First-principles data

RPBE run on single Ta atom adsorbed on the Co(0001) surface at a biaxial tensile strain of 1.5% (remark: the same calculation in r2SCAN+rVV10 missed its lab check on metal adatoms) finished: ΔE_ads from the free atom (negative = exothermic) = -6.037 eV
r2SCAN ΔSCF on r2SCAN+rVV10 geometries run on bare Si(100), with buckled dimers (p(2×2)), Ru atom (in O4Ru; bonded to 4 O) of reacted RuO4 (inserted into a surface Si-Si bond), coverage 0.85 per nm² (remark: not checked against measurements; other products may be lower; about the mean of a spin-split line; less sure for a transition metal in a compound) finished: initial-state component of the Ru 3d5/2 binding energy shift with respect to Ru coordinated by 4 O atoms in gaseous RuO4 = -5.74 eV
DD-PBE0 on HSE06 geometries run on hexagonal lanthanum sesquioxide (#164), Al_La–Zr_La center, charge 0, spin 1/2, about Cs symmetry, nucleus: Al with 4 O at 1.78 to 1.84 Å, 1 Zr at 3.12 Å and 2 La at 3.23 Å, part of the defect, 3.12 Å from the atom with the most spin (remark: this charge is never the stable one) finished: ²⁷Al C_Q = 10.0 MHz, net spin within the atom's Voronoi cell = 0.009 electrons
HSE06 run on cubic diamond (carbon), Al_C–N_C center, charge -1, spin 1/2, about Cs symmetry, nucleus: C with 4 C at 1.53 to 1.54 Å, 3.73 Å from the atom with the most spin, mean of 2 alike finished: ¹³C hyperfine tensor eigenvalue with the smallest absolute value = 12.6 MHz, A(¹³C) principal value (second largest in magnitude) = 12.8 MHz, largest-magnitude principal value of the ¹³C hyperfine tensor = 16.2 MHz, core-polarization correction to the ¹³C Fermi-contact hyperfine coupling = -0.69 MHz